decomposition of surface-bound MoOCl4 to surface-bound MoCl4 and O on Mo(321) with 10.8 coadsorbed NH per nm², periodic surface cell of 1.11 square nanometres
functional: r2SCAN+rVV10//rev-vdW-DF2
remark: the same calculation in rev-vdW-DF2 missed its lab check on clean surfaces' barriers; the layer rearranges into a higher form than its reference, and a lower one may exist; only an estimate, as no saddle converged; the clean surface's value is doubtful
transition-state energy relative to that on the clean surface, both referenced to the gas phase: 3.33 eV